According to DFT-PBEsol, the band of the Si-O stretch of O bonded to Si and Zr (mixed with the Zr-O stretch of O bonded to Si and Zr; one mode per cell) at the reacting site after the step Zr-O-H* + HfCl4 → Zr-O-HfCl3* + HCl (earlier: ZrCl4 binds at O-H and loses Cl as HCl, then H2O replaces the grafted group's Cl with OH, releasing HCl (three times)) on α-cristobalite SiO2(101) slab bearing 4.9 single silanols (≡Si-OH) per square nanometer of surface (cell area 1.6 nm²) (remark: such values missed their lab check in r2SCAN+rVV10; the product may have lower forms) has a vibrational frequency in the harmonic approximation of 996 1/cm.
According to rev-vdW-DF2, the band of the skeletal bend at CH bonded to two C and Ir (mixed with the C-C stretch of CH3 bonded to C; the lower in wavenumber of 2 such; one mode per cell) at the reacting site after the step Pt(MeCp)Me3 → Pt(MeCp)Me2* + Me* on bare iridium (111) substrate (cell area 1.0 nm²) (remark: such values missed their lab check in r2SCAN+rVV10; other bonds also changed, which the equation doesn't show; the product may have lower forms) has a vibrational frequency in the harmonic approximation of 606 1/cm.
According to DFT-r2SCAN, As on N's site next to interstitial Be in wurtzite GaN (P63mc) (charge +2, Cs symmetry, local vibrational mode: the 7th highest of 7, mostly of atoms other than the defect's Be, in a phonon gap) (remark: its lab check passed, but had no case like this) has a vibrational frequency in the harmonic approximation of 363 1/cm.
At the DFT-PBEsol level, the band of the bend of OH bonded to two Hf and Mo (the lower in wavenumber of 2 such; one mode per cell) at the reacting site after the step O-H* + MoO2Cl2 → O-MoO2Cl* + HCl on hydroxylated monoclinic HfO2(001), with 7.6 bridging OH per nm² (1.1 nm² cell) (remark: such values missed their lab check in r2SCAN+rVV10; the product may have lower forms; less sure, as it couples to atoms that were held) shows a vibrational frequency in the harmonic approximation of 568 1/cm.
According to DFT-PBEsol, the band of the bend of CH bonded to two C (mixed with the C-O stretch of O bonded to C and Ir; the higher in wavenumber of 2 such; 2 modes per cell) at the reacting site after the step Si-H* + Ir(acac)3 → Si-Ir(acac)2* + Hacac on Si(100)-(2×1), with one H on each dimer atom (1.2 nm² cell) (remark: the product may have lower forms) has a mean harmonic wavenumber weighted by IR intensity of 1169 1/cm.
At the r2SCAN+rVV10 level, the band of the symmetric N-H stretch of weakly hydrogen-bonded NH2 bonded to Si (7 modes per cell) at the reacting site before the step N-H* + HfI4 → N-HfI3* + HI on β-Si3N4(0001) with NH2 and NH coverages of 6.0 and 6.0 nm⁻² (cell area 1.5 nm²) (remark: such values missed their lab check in r2SCAN+rVV10) shows a mean harmonic wavenumber weighted by IR intensity of 3499 1/cm and a harmonic frequency of the deuterated isotopologue (D replacing H) of 2529 1/cm.
According to r2SCAN+rVV10, the band of the skeletal bend at CH bonded to two C and Ru (mixed with the antisymmetric Ru-C stretch of CH bonded to two C and Ru; 4 modes per cell) at the reacting site after the step RuCp2 → Ru(C5H5)* + C5H5* on Ru(0001), with a quarter layer of O in hcp hollows (2×2) (cell area 1.0 nm²) (remark: such values missed their lab check in r2SCAN+rVV10; the product may have lower forms) has a mean harmonic wavenumber weighted by IR intensity of 599 1/cm and a harmonic frequency of the deuterated isotopologue (D replacing H) of 525 1/cm.
At the PBEsol at r2SCAN's lattice level, substitutional Zn on the Al site complexed with substitutional C on the Al site in alpha-aluminum(III) oxide (charge +1, C1 symmetry, local vibrational mode: the 2nd highest of 3) (remark: its lab check passed, but had no case like this) shows a vibrational frequency in the harmonic approximation of 1358 1/cm.